Computed values

Compound	Theory	Remark	Spacing [Å]
Cu3Au(111)/TiSi-terminated Ti5Si3(10−11)	r2SCAN+rVV10	-	1.04
TiAl(101)/YF3(001)	r2SCAN+rVV10	-	1.49
Ta(110)/ZnO(10−10)	r2SCAN+rVV10	-	1.92
Co(0001)/rutile-type GeO2(100)	r2SCAN+rVV10	the interface didn't stay intact	1.24
Ag(111)/rutile-type TiO2(110)	r2SCAN+rVV10	-	2.02
Cu(001)/InTaO4(010)	r2SCAN+rVV10	-	1.84
Au(111)/corundum-type Ga2O3(01−12)	r2SCAN+rVV10	-	2.22
Ru(0001) on B-ended TaB2(0001) (aluminium diboride structure)	r2SCAN+rVV10	-	1.87
Ti(0001)/TaB(101)	r2SCAN+rVV10	-	1.70
TiN(001)/LaPO4(010)	r2SCAN+rVV10	-	2.05
Sb(0001)/tetragonal zirconia-type HfO2(101)	r2SCAN+rVV10	-	2.57
Sb(0001)/Y2Si2O7(111)	r2SCAN+rVV10	-	2.50
Co(0001) on Sr-ended SrZrO3(101) (orthorhombic perovskite structure)	r2SCAN+rVV10	-	2.52
TiAl(101)/KCl(001)	r2SCAN+rVV10	-	2.41
Pd(111) on ZnO(10−10) (wurtzite structure)	r2SCAN+rVV10	-	2.10
TiAl(101) on ZnO(10−10) (wurtzite structure)	r2SCAN+rVV10	-	1.92